DFT results

[HSE06] wurtzite gallium nitride, cobalt in an interstitial position, charge +1, spin 1, about C3v symmetry, nucleus: Ga with 4 N at 1.86 to 2.06 Å and 1 Co at 2.26 Å, 2.26 Å from the atom with the most spin, mean of 3 alike: CQ(⁶⁹Ga) = -47.4 MHz, asymmetry parameter η = 0.25, Voronoi atomic spin population ρ = -0.006 electrons, s contribution to the site's PAW-sphere spin magnetisation = -0.003 electrons, net p-electron spin within the atom's projector augmented-wave sphere = -0.003 electrons, d-orbital spin population in the atom's PAW sphere = -0.001 electrons